Simulation summary

formula & case & method & remark & energy of the transition state relative to the neutral passivated site alone and NH3 in the gas [eV] \\
\hline
an As dangling bond (backed by one Al, one Ga and one In) near the interface of Al2O3 on As-terminated In0.5Ga0.5As(001) & 1.0 Å into the In0.5Ga0.5As from interface 2, the lower As-terminated (001) face of In0.5Ga0.5As against Al2O3, total charge 0, reaction: As-H + NH3 → As-NH2 + H2 & HSE & one path at one site in one model; an end point may not be fully relaxed; more than one step, with one saddle converged; not checked against measurements & 2.56 \\
threefold-coordinated Si atom with one dangling bond and three Si neighbours, near the interface between HfO$_{2}$ and Si(001) & 0.7 Å into the Si from interface 2, the lower (001) face of Si against HfO2, total charge 0, reaction: Si-H + NH3 → Si-NH2 + H2 & HISS & one path at one site in one model; an end point may not be fully relaxed; more than one step, with one saddle converged; not checked against measurements & 0.74 \\
•Si≡SiO2 dangling-bond center close to the interface between SiO$_{2}$ and (110)-oriented Si$_{0.75}$Ge$_{0.25}$ biaxially strained to Si & 1.4 Å into the amorphous SiO2 from interface 1, total charge 0, reaction: Si-H + NH3 → Si-NH2 + H2 & r²SCAN & one path at one site in one model; an end point may not be fully relaxed; more than one step, with one saddle converged; not checked against measurements & 1.09 \\